crystal & space group & case & functional & result \\
\hline
tetragonal W$_2$NbGe$_2$ & P4/mbm & - & AM05 & density of states within about 0.2 eV of the Fermi level 0.763 states/eV per atom \\
cubic Co$_3$As & Pm$\bar{3}$n & - & HSE06 hybrid DFT & net moment 1.5 μB/atom \\
trigonal Hf$_6$CN$_2$ & P$\bar{3}$1m & biaxially strained by -1.5% in the (10$\bar{1}$0) plane & r2SCAN meta-GGA & lattice constant c 5.133 Å; density 13.29 g/cm³; mean distance to the nearest neighbour 2.229 Å; shortest distance from C to its first shell of neighbours 2.235 Å; longest distance from C to its first shell of neighbours 2.269 Å; strain normal to the (10-10) plane 0.702 % \\
trigonal InAl$_5$As$_3$P$_3$ & P3m1 & - & HSE06 hybrid DFT & calculated smallest direct gap 2.044 eV; hole mass (harmonic mean over directions) 0.313 m_e \\
orthorhombic NiAgCu$_{12}$Ge$_2$ & Imm2 & biaxially strained by -1.2% in the (001) plane & DFT (PBEsol) & density of states within about 0.4 eV of the Fermi level 0.337 states/eV per atom; energy relative to the unstrained cell 2.855 meV/atom; mean in-plane stress, positive in tension -2.943 GPa \\
orthorhombic TaNbO$_4$ & Pmn2$_1$ & 10 GPa & r2SCAN meta-GGA & volume 11 Å³/atom \\
cubic Ni$_7$Sb & Fm$\bar{3}$m & - & PET-OMat-S (machine-learned potential) & lowest optical phonon at the zone centre (negative if imaginary) 98.22 cm⁻¹ \\
monoclinic KH$_2$PO$_3$Se & Cm & - & r2SCAN meta-GGA & mean distance from the Se site to its first shell of neighbours 2.127 Å \\